compound	space group	case	theory	remark	result
hydroxylated α-cristobalite SiO2(101) with 4.9 single silanols per nm²	-	reaction O-Co(iPr-amd)* + H2O → O-Co(OH)* + HiPr-amd (co-reactant's ligand exchange; following O-H* + Co(iPr-amd)2 → O-Co(iPr-amd)* + HiPr-amd; the grafted Co is bonded to one O and one OH of the surface; iPr-amd = N,N'-diisopropylacetamidinato), in-plane supercell area 1.63 nm²	ωB97M-V//r²SCAN+rVV10	not checked against measurements; the reference surface isn't in its lowest form; the reference surface relaxed to a lower form	E_ads of the unreacted molecule (negative = bound) -0.75 eV; reaction energy from separated reactants to separated products 1.07 eV; reaction energy for the lowest-energy site found, between separated reactants and separated products 0.63 eV; reaction energy excluding product desorption (separated reactants to adsorbed products) -0.88 eV; energy of desorption of the gaseous product 1.96 eV
GaMe3 adsorbed on AlN(0001), with OH on three in four of the top Al atoms and H2O on the rest	-	coverage 1.00 per nm², intact	HSE06-D3//r²SCAN+rVV10	not checked against measurements; the slab has an unscreened polarization field; the surface is metastable, as it has a lower form; a bond of the surface opens	electronic adsorption energy ΔE_ads, exothermic negative -0.88 eV
reactant complex of the gas-phase addition WOF4 + SiH3N(CH3)2 → W(N(CH3)2)(SiH3O)F4	-	spin-zero state	PBE0-D3(BJ)//ωB97X-D3(BJ)	not checked against measurements	ΔH_298 with respect to the isolated reactants -53.0 kJ mol⁻¹
bilayer of GaSe-type GaInSe2 (Se-Ga-In-Se from the bottom) on GaSe-type GaInSe2 (Se-In-Ga-Se from the bottom) in AbbA BaaB stacking	-	stacking written from the bottom layer up, anion sites capitalized	rev-vdW-DF2	not checked against measurements	valence band edge Ev relative to the vacuum above the top surface -5.899 eV; conduction band edge with respect to the vacuum level above the slab -4.913 eV
hexagonal tantalum nitride (TaN)	P-62m	substitutional Ga on the Ta site (Ga(Ta)), energetically preferred site among the inequivalent ones	optB86b-vdW on r²SCAN geometries	not checked against measurements; may not be converged with the cell's size	defect formation energy of dissolved Ga, chemical potentials fixed by bulk Ga and bulk Ta 3.14 eV
amorphous In-Ga-Zn-O (In:Ga:Zn = 4:1:1)	-	In atom (bonded to 5 O; 3.44 Å from the defect) at an O vacancy with one H 3.7 Å away (charge -1; as H on metal; the missing O was bonded to 4 In; the metals nearest to the vacant site are Ga at 1.7 Å, In at 1.7 Å, In at 1.8 Å, In at 3.2 Å and Zn at 3.6 Å)	LAK on r²SCAN geometries	such values missed their lab check, which had only other elements; a learned potential made the glass; it may ionize in a larger cell; metals trap two of the electrons, and in HSE06 such forms are almost never as stable as charge +1	¹¹⁵In nuclear quadrupole coupling constant (C_Q) 168 MHz
Si(OSiH3)F2–OSiH3 + H2O (aqueous Si–O cleavage, SiO2 cluster model)	-	1 further explicit water, in pure water, associative path	ωB97M-V/SMD//B3LYP-D4	this method missed its lab check	gas-phase electronic contribution to the activation free energy at 25 °C 49.4 kJ mol⁻¹; solvation contribution to the Gibbs free energy of activation (implicit solvent, 25 °C) -36.2 kJ mol⁻¹; ΔZPE term of the free-energy barrier ΔG‡ at 25 °C 9.1 kJ mol⁻¹; thermal contribution to the activation enthalpy (excluding zero-point energy) at 25 °C -8.4 kJ mol⁻¹; contribution of the entropy of activation to ΔG‡ at 25 °C (−TΔS‡) 57.6 kJ mol⁻¹
amorphous In-Ga-Zn-O (In:Ga:Zn = 3:2:1)	-	Ga atom (bonded to 5 O; to 6 O without the defect; 2.82 Å from the defect) at an O vacancy with one H 2.3 Å away (charge -1; as H on metal; the missing O was bonded to 2 In and 2 Ga; the metals nearest to the vacant site are In at 1.8 Å, Ga at 2.2 Å, In at 2.4 Å, Ga at 2.4 Å and In at 2.8 Å)	HSE06 on r²SCAN geometries	such values missed their lab check; a learned potential made the glass; metals trap two of the electrons, and in HSE06 such forms are almost never as stable as charge +1	nuclear quadrupole coupling constant C_Q of ⁷¹Ga 27.1 MHz
diamond cubic Si	Fd-3m	O–N defect pair (O(i)–N(Si)), spin magnetic moments of 1 and 0 μB in charge states 0 and -1, respectively	DD-r²SCAN	from an extrapolated curve; such barriers missed their lab check, and real ones can be far lower	classical barrier to hole trapping by the defect in charge state -1, from configuration-coordinate curves 0.41 eV
anatase TiO2	I4_1/amd	substitutional Ag on the Ti site (Ag(Ti))	r²SCAN with HSE06 band edges	a further charge may be stable	maximum stable charge state 1 e
ordered Hf0.5Zr0.5O2	Pc	substitutional Co on the Hf site (Co(Hf)), polar orthorhombic phase, Hf and Zr in alternate (001) planes, charge 0, spin 5/2, about C1 symmetry, nucleus: Zr with 7 O at 2.05 to 2.29 Å, 3.65 Å from the atom with the most spin	DD-PBE0 on HSE06 geometries	a lower, rearranged state exists	N↑ − N↓ in the atom's Voronoi cell 0.008 electrons
2H-WS2	P6_3/mmc	substitutional C on the S site (C(S)), spin magnetic moments of 0 and 1 μB in charge states 0 and -1, respectively	r2SCAN	such values missed their lab check	spectral width of the emission at T = 0 K (e⁻ capture, initial q = 0) 0.11 eV; photoluminescence linewidth at 0 K for recombination of a valence-band hole with the defect in charge state -1 0.10 eV
reaction Si(CH3)2(OC(CF3)(CHC(CF3)(O)))* → hfac* + Si(CH3)2* on Cu(111)	-	hfac: hexafluoroacetylacetonate	optB88-vdW//rev-vdW-DF2	not checked against measurements	reaction energy at infinite separation of the adsorbed species 0.62 eV
the aqueous cleavage of the Si-O bond of SiH2(GeH3)-OH (a cluster model of SiGe) by F⁻	-	3 further explicit waters, etchant at 1 mol/L, associative path	r²SCAN-D4/SMD//B3LYP-D4	this method missed its lab check; rough, as its top isn't a saddle	Δ‡G at 25 °C (greatest increase from the reactants or any preceding local minimum) 78.5 kJ mol⁻¹; log₁₀(k_TST/s⁻¹) per bond (25 °C, [etchant] = 1 M) -1.0
β-Ga2O3	-	Li–Zn defect pair (Li(i)–Zn(Ga)), lowest-energy configuration for each charge state	r2SCAN	the supercell may bias an open shell's anisotropy; not checked against measurements	lowest principal value of the elastic dipole tensor for q = +1, EF = E_VBM (positive = expansive) 1.9 eV; elastic dipole P_mid (intermediate eigenvalue, positive for outward expansion of the crystal), charge +1, EF = VBM 8.3 eV; maximum principal elastic dipole, charge +1, EF − E_VBM = 0 (positive for expansion) 15.4 eV
Pca2₁ ZrO2 with 12.5% La on cation sites, compensated by vacancies on 3.12% of O sites	-	on a (001) polar-phase template at 0% epitaxial strain, in its own energetically favored orientation, one Zr28La4O62 quasirandom configuration	r²SCAN+rVV10	the best-oriented polar phase is strongly distorted	volume per cation site 35.21 Å^3; average biaxial film stress σf (compressive negative) 0.0 GPa
V_O with added N near the a-SiO2/a-InGaZnO4 interface	-	at a depth of 6.3 Å in amorphous InGaZnO4 from interface 2	HISS	one site in one model; a metastable level in HSE06; the glass itself may hold the carrier; includes a wider rearrangement of the stack; the same calculation in HSE06 missed its lab check	thermodynamic transition level ε(+2/+1) relative to the valence band maximum of amorphous InGaZnO4 2.96 eV
adsorption structure of N2H4 on bare, non-hydroxylated β-Si3N4(0001)	-	adsorbed without dissociation, 0.67/nm²	HSE06-D3//r²SCAN+rVV10	not checked against measurements; the surface is metastable, as it has a lower form	electronic adsorption energy ΔE_ads, exothermic negative -3.09 eV
cubic BN (F-43m) with O at 6.25% of the N positions and a dopant density of 5.3 × 10²¹ /cm³	-	periodic neutral impurities, r2SCAN lattice of the undoped host, spin-orbit coupling neglected	LAK on r²SCAN geometries	the same calculation in HSE06 missed its lab check; the mass is rough, as the band is strongly mixed	electron effective mass from the plasma frequency 0.484 mₑ; unscreened Drude plasma energy 3.89 eV
bare bixbyite In2O3(111)	-	ligand transfer O* + SOF2 → O-SOF* + F*, which hands F to a top In atom (originally bonded to 5 O), 1.78 nm² cell	r²SCAN+rVV10	not checked against measurements; a ligand has nearly transferred in the adsorbed state	adsorption energy E_ads prior to reaction, with negative values for exothermic adsorption -1.24 eV
Ir at the Σ19 (116) symmetric tilt grain boundary about [1-10] in bcc Mo	-	replacing Mo at the most open boundary site, coverage of one solute atom per 0.61 nm²	r2SCAN	this method missed its lab check	energy change on moving the solute from a substitutional site in bulk Mo to the segregation site -0.59 eV
amorphous In-Ga-Zn oxide (In:Ga:Zn = 2:1:3)	-	Zn atom (bonded to 4 O; 2.45 Å from the defect) at interstitial H (charge +1; as a hydroxyl; nearest metals In at 2.4 Å, Zn at 2.4 Å, Zn at 2.5 Å, Zn at 2.6 Å and Zn at 2.7 Å)	HSE06 on r²SCAN geometries	such values missed their lab check; a learned potential made the glass; the sign means little, as η is near 1	⁶⁷Zn quadrupole coupling C_Q (eQV_zz/h) 15.7 MHz
the reaction IrH(CO)4* → IrH(CO)3* + CO* on Ir(111) precovered with 5.8 NH per nm²	-	1.03 nm² cell	harmonic transition-state theory on r²SCAN+rVV10//rev-vdW-DF2	the same calculation in rev-vdW-DF2 missed its lab check on clean surfaces' barriers; the layer rearranges into a higher form than its reference, and a lower one may exist; an adsorbed state may be short-lived; an earlier saddle may be higher; may be too fast, as any rise to the separated fragments isn't counted	log10(kf/s⁻¹) at 200 °C 10.6; log10(kf/s⁻¹) at 300 °C 11.0; log10(kf/s⁻¹) at 400 °C 11.3
a shorted capacitor of wurtzite Al0.67Sc0.33N (0001) on Pt(111) and under Ti(0001)	-	8 cation planes thick, ordered alloy with zigzag chains of the rarer cation, fcc Pt and hcp Ti strained to fit the film, single domain, at the top electrode	PBEsol with a finer k-mesh on r²SCAN+rVV10 geometries	the same calculation in r2SCAN+rVV10 missed its lab check; an electrode reconstructed; an interface reacted; includes any change in the interface's bonding	Φn(P away from electrode) − Φn(P toward electrode) 0.26 eV